Calculated properties

Formula & Symmetry & Case & Method & Remark & (+2/0) charge transition level above the VBM at +2% biaxial strain in the (001) plane [eV] \\
\hline
HfSiO4 & I41/amd & Si on Hf's site next to a vacancy of O, in its lowest form at each charge & DFT-HSE06 & its two charges lie on unlike sites or axes; it may have changed its form; not checked against measurements & 3.826 \\